reaction 4 Zn(C2H5)2(g) + MoI4(g) → Mo(s) + 4 Zn(C2H5)I(g) + 4 C2H4(g) + 2 H2(g); optB88-vdW//rev-vdW-DF2 (remark: this method missed its lab check, putting depositions too far uphill); ΔE_el for the reaction -0.20 eV; reaction free energy at 200 °C with each gas at 1 bar -3.96 eV; reaction free energy at 300 °C with each gas at 1 bar -4.62 eV; reaction free energy at 400 °C with each gas at 1 bar -5.28 eV